Calculated properties

With RPBE//rev-vdW-DF2, we obtain for the reaction HCOOH* → HCO* + OH* on Ir(211) precovered with 1.6 (MeCp) per nm² (1.82 nm² surface supercell) (remark: the clean surface's cell may differ in width) an ETS(covered) − ETS(clean), both relative to the gas phase of -0.01 eV.
Calculations on the reaction Ru(C2H5)Cp(CO)2* → Ru(cyclo[CCHCHCHCH])(C2H5)(CO)2* + H* on Ru(10-15) precovered with 1.8 (Cp) per nm² (1.69 nm² surface supercell) with RPBE//rev-vdW-DF2 (remark: it binds differently on the clean surface) yield an ETS(covered) − ETS(clean), both relative to the gas phase of 0.77 eV.
Calculations on HCOOH* → HCOO* + H* on EtCp-precovered Rh(111) (1.9 EtCp/nm²) (1.57 nm² surface supercell) with RPBE//rev-vdW-DF2 (remark: the clean surface's cell may differ in width) yield an ETS(covered) − ETS(clean), both relative to the gas phase of 0.11 eV.
Calculations on CH3OH* → CH3O* + H* on Mo(321) already carrying 1.2 × 10¹⁴ C6H6/cm² (1.67 nm² surface supercell) with optB88-vdW//rev-vdW-DF2 (remark: the same calculation in rev-vdW-DF2 missed its lab check on clean surfaces' barriers; the clean surface's cell may differ in width) yield an ETS(covered) − ETS(clean), both relative to the gas phase of 0.06 eV.